| compound | symmetry | case | method | remark | result |
|---|---|---|---|---|---|
| Ta₃S₄ | C2/m, no. 12 | uniaxially strained by -1% along [100] | DFT-PBE | - | longest Ta–neighbour distance in the first coordination sphere 2.840 angstrom; mean transverse strain ε_trans 0.292 % |
| CoPtAl5 | Cm | - | MACE-MPA-0 (machine-learned potential) | - | formation energy from the elements -0.37 eV per atom |
| copper monoselenide | P4/nmm, no. 129 | - | rev-vdW-DF2 | - | DOS within ~0.2 eV of E_F 0.698 states/eV per atom; average Fermi velocity 4.433 10⁵ m/s; relative energy E_rel (reference: P63/mmc structure) 29.45 meV per atom |
| BaCaTi₂O₆ | Pm, no. 6 | at 12 GPa | DFT-PBEsol | - | orientationally averaged effective hole mass (harmonic average) 1.108 m_e |
| Bi₂RuCoO₆ | P4/mmm, no. 123 | - | SevenNet-0 (machine-learned potential) | without LO-TO splitting | highest Γ-point phonon frequency 600 cm⁻¹ |
| Fe3Mn6GeSi2 | P-3m1 | -1.5% biaxial strain in the (0001) plane | DFT-PBEsol | - | total magnetic moment per atom 0.54 μ_B/atom |
| AlB₇N₈ | P6̄m2, no. 187 | at 6 GPa | PBE+D3(BJ) | - | average volume per atom 8.7 A^3/atom |
| Sn4Cd2Se3Te3 | P2/m | at 4 GPa | DFT-r2SCAN | - | average volume per atom 26.7 A^3/atom |